## MgLa14Bi [P4/mmm], neutral Bi-on-La antisite (site 4 of 5), 32-atom cell, from the pure elements
r²SCAN results
formation energy: -1.95 eV